{"formula": "GaBAsSb", "sg": "Pmm2", "xc": "r²SCAN", "remark": "without LO-TO splitting", "highest optical phonon frequency at Γ [cm⁻¹]": 567}
{"formula": "tetragonal calcium palladium copper germanide CaPdCuGe₂", "sg": "I4̄m2", "xc": "SevenNet-0 (machine-learned potential)", "remark": "without LO-TO splitting", "highest optical phonon frequency at Γ [cm⁻¹]": 195}